* ScAu2Al (Fm-3m, no. 225), (110) slab, film thickness 11.5 Å: rev-vdW-DF2 (remark: doubtful: it includes the strain energy of another functional's geometry) γ_surf 1.33 J m-2
* TaCo4Al3 (I4/mmm, no. 139), (100) slab, film thickness 8.2 Å: PBEsol γ_surf 2.26 J m-2
* B2 VRu (Pm-3m), (110) surface, 6.3 Å film: rVV10 (remark: doubtful: it includes the strain energy of another functional's geometry) γ_surf 2.51 J m-2
* MgLa2Y (C2/m), (100) surface, 7.8 Å film: HISS (remark: doubtful: it includes the strain energy of another functional's geometry) γ_surf 0.82 J m-2
* MoInO4 (Cmmm), (010) surface, 13.6 Å film: PET-OMat-S (machine-learned potential) γ_surf 0.54 J m-2
* MgCd2Hg2Se5 (I-4m2), (100) surface, 8.6 Å film: HSE06 (remark: doubtful: it includes the strain energy of another functional's geometry) γ_surf 0.27 J m-2
* Hf3Ir2RhAl3 (P-62m, no. 189), (10-10) slab, film thickness 6.2 Å: r²SCAN γ_surf 2.36 J m-2
* Sr2PbGe2 (Cmmm, no. 65), (100) slab, film thickness 6.0 Å: HSE06 (remark: doubtful: it includes the strain energy of another functional's geometry) γ_surf 0.77 J m-2